Q: What does HSE06 hybrid DFT give for LaGaAl (space group #194)?
A: The atomic volume is 24.7 Å3/atom.